Computed values

Compound & Case & Method & Remark & Hf 4f7/2 binding energy (referenced to the vacuum level of the adsorbate-free surface, calibrated to one measured line) [eV] \\
\hline
hydroxylated monoclinic HfO2(-111), with 2.3 terminal OH and 2.3 bridging OH per nm² & surface Hf atom (bonded to 6 O and H; 1.6 Å below the adsorbate-free surface's top heavy atom) beside the adsorbed product of the step O-Hf(NEtMe)3* → O-HfH(NEtMe)2* + MeN=CHMe (earlier: Hf(NEtMe)4 binds at O-H and loses NEtMe as HNEtMe), coverage 0.76 per nm² & HSE06 ΔSCF on r2SCAN+rVV10 geometries & its lab check passed, but had no case like this; its calibration, in a metal, may not carry over; the product may have lower forms; less sure for a transition metal in a compound & 21.29 \\